DFT results

aqueous [Cr(C2H7NO)(C2H8NO)(OH)(H2O)2]³⁺, octahedral, quartet, ligand bound by 2 alcohol OH and 1 amine N, protonated at amine N and coordinated alcohol O ×2; ligand, in any protonation state: ethanolamine by ωB97M-V/SMD//B3LYP-D4 with no outer waters → highest occupied MO energy -10.563 eV, LUMO level (possibly a diffuse orbital) 0.143 eV, implicit-solvent free energy of solvation -1705.4 kJ mol⁻¹, electric dipole moment with respect to the center of mass 6.74 D
aqueous [Cr(C₁₀H₁₂N₂O₈)]⁻ ion, distorted octahedral, quartet, ligand bound by 2 amine N and 4 carboxyl O; ligand, in any protonation state: ethylenediaminetetraacetate by ωB97M-V/SMD//B3LYP-D4 with no outer waters → highest occupied MO energy -9.819 eV, LUMO level (possibly a diffuse orbital) 0.844 eV, implicit-solvent free energy of solvation -329.6 kJ mol⁻¹, electric dipole moment with respect to the center of mass 19.99 D
[Y(H₃SiO₄)₂(H₂O)₆]⁺ dissolved in water, dodecahedral, singlet, ligand bound by 2 O, protonated at O ×6; ligand, in any protonation state: silicate by ωB97M-V/SMD//B3LYP-D4 with no outer waters → highest occupied MO energy -10.476 eV, LUMO level (possibly a diffuse orbital) 0.352 eV, implicit-solvent free energy of solvation -478.4 kJ mol⁻¹, electric dipole moment with respect to the center of mass 22.53 D
[Ga(NH₂OH)₃(H₂O)₃]3+ (solvent: water), octahedral, singlet, ligand bound by 3 O on N, protonated at amine N ×3; ligand, in any protonation state: hydroxylamine by ωB97M-V/SMD//B3LYP-D4 with no outer waters → highest occupied MO energy -11.457 eV, LUMO level (possibly a diffuse orbital) 0.280 eV, implicit-solvent free energy of solvation -1767.0 kJ mol⁻¹, electric dipole moment with respect to the center of mass 5.19 D